DFT results

Q: What does MACE-MPA-0 (machine-learned potential) give for TaVMoO8 (Cm) (-0.75% biaxial strain in the (010) plane)?
A: The E(ε) − E(0) is 1.142 meV per atom and the mean biaxial stress (tension positive) is -1.797 GPa.

Q: What does MACE-MPA-0 (machine-learned potential) give for FeCoPt2B4 (Pm) (-0.8% biaxial strain in the (100) plane) (remark: doubtful: it relaxed to a cell whose proportions differ from the given one's by over 8%)?
A: The E(ε) − E(0) is 0.924 meV per atom and the mean biaxial stress (tension positive) is -1.942 GPa.

Q: What does RPBE give for anatase (TiO2) (-0.5% biaxial strain in the (110) plane)?
A: The E(ε) − E(0) is 0.366 meV per atom and the mean biaxial stress (tension positive) is -0.997 GPa.

Q: What does DFT-PBEsol give for cubic AlSb (+3% uniaxial strain along [001], other dimensions held)?
A: The E(ε) − E(0) is 6.545 meV per atom and the uniaxial stress (tension positive) is 2.338 GPa.

Q: What does PET-OMAD-S (machine-learned potential) give for MgCdZn2Te4 (Cm) (-0.75% biaxial strain in the (001) plane)?
A: The E(ε) − E(0) is 0.636 meV per atom and the mean biaxial stress (tension positive) is -0.449 GPa.

Task: estimate the MACE-MPA-0 (machine-learned potential) result for InGaO3 (R3c) (+3% uniaxial strain along [0001]).
Answer: E(ε) − E(0) 5.953 meV per atom and uniaxial stress (tension positive) 5.581 GPa

Q: What does PET-OMat-S (machine-learned potential) give for WN (P63mc) (-1% uniaxial strain along [0001])?
A: The E(ε) − E(0) is 0.839 meV per atom and the uniaxial stress (tension positive) is -3.237 GPa.

Q: What does rev-vdW-DF2 give for ZrMoS4 (P-6m2) (+3% biaxial strain in the (0001) plane, other dimensions held)?
A: The E(ε) − E(0) is 23.09 meV per atom and the mean biaxial stress (tension positive) is 6.029 GPa.

Q: What does PET-OMAD-S (machine-learned potential) give for Ga2AlBAs4 (P3m1) (-3% uniaxial strain along [1-100])?
A: The E(ε) − E(0) is 6.176 meV per atom and the uniaxial stress (tension positive) is -3.227 GPa.

Task: estimate the GFN1-xTB (tight binding) result for zinc-blende AlP (F-43m) (+1.5% shear strain between [110] and [001]).
Answer: E(ε) − E(0) 0.724 meV per atom and shear stress τ 0.725 GPa

Task: estimate the MACE-MPA-0+D3(BJ) (machine-learned potential) result for BiS2 (C2/m) (+1.6% uniaxial strain along [100], other dimensions held).
Answer: E(ε) − E(0) 1.778 meV per atom and uniaxial stress (tension positive) 1.513 GPa

Q: What does PBE+D3(BJ) give for Hf2ZrS6 (R-3) (+2% biaxial strain in the (0001) plane)?
A: The E(ε) − E(0) is 8.373 meV per atom and the mean biaxial stress (tension positive) is 3.099 GPa.

Task: estimate the DFT-PBEsol result for a 2D form of InGaSe2 (+2% uniaxial strain along a shortest lattice vector).
Answer: E(ε) − E(0) 2.066 meV per atom and uniaxial stress (tension positive) 1.081 N/m

Task: estimate the GFN1-xTB (tight binding) result for SiGe (P3m1) (+3.6% uniaxial strain along [11-20]).
Answer: E(ε) − E(0) 9.221 meV per atom and uniaxial stress (tension positive) 3.355 GPa

Task: estimate the DFT-PBE result for YSc2AlN4 (I-4m2) (+1.5% uniaxial strain along [100]).
Answer: E(ε) − E(0) 2.138 meV per atom and uniaxial stress (tension positive) 3.899 GPa

Q: What does SevenNet-0 (machine-learned potential) give for ScTaO4 (Cmc21) (+1.5% uniaxial strain along [010])?
A: The E(ε) − E(0) is 0.891 meV per atom and the uniaxial stress (tension positive) is 1.427 GPa.

Task: estimate the MACE-MPA-0 (machine-learned potential) result for Ga3AlN2P2 (Cmm2) (+3.6% biaxial strain in the (001) plane).
Answer: E(ε) − E(0) 13.14 meV per atom and mean biaxial stress (tension positive) 3.697 GPa

Task: estimate the PET-MAD-S 1.6+D3(BJ) (machine-learned potential) result for CdI2-type PtO2 (+3.6% biaxial strain in the (0001) plane).
Answer: E(ε) − E(0) 39.79 meV per atom and mean biaxial stress (tension positive) 15.56 GPa

Q: What does PET-OMAD-S (machine-learned potential) give for ZnSiN2 (P3m1) (-1.6% uniaxial strain along [1-100])?
A: The E(ε) − E(0) is 2.265 meV per atom and the uniaxial stress (tension positive) is -4.105 GPa.

Q: What does PET-OMat-S+D3(BJ) (machine-learned potential) give for TiGeO4 (Cmmm) (-0.8% biaxial strain in the (001) plane)?
A: The E(ε) − E(0) is 1.449 meV per atom and the mean biaxial stress (tension positive) is -2.946 GPa.

Q: What does DFT-PBEsol give for YNbO4 (I-4m2) (+2.4% biaxial strain in the (100) plane)?
A: The E(ε) − E(0) is 14.08 meV per atom and the mean biaxial stress (tension positive) is 6.404 GPa.

Task: estimate the PET-OMat-S+D3(BJ) (machine-learned potential) result for Ca2SeSO6 (Pmn21) (+3.6% biaxial strain in the (001) plane, other dimensions held).
Answer: E(ε) − E(0) 13.58 meV per atom and mean biaxial stress (tension positive) 3.933 GPa

Task: estimate the MEAM (force field) result for LiMg2 (P63/mmc) (+2% uniaxial strain along [0001], other dimensions held).
Answer: E(ε) − E(0) 1.018 meV per atom and uniaxial stress (tension positive) 0.714 GPa

Task: estimate the DFT-PBEsol result for W3MoO12 (P4mm) (+2% biaxial strain in the (001) plane, other dimensions held) (remark: doubtful).
Answer: E(ε) − E(0) 17.25 meV per atom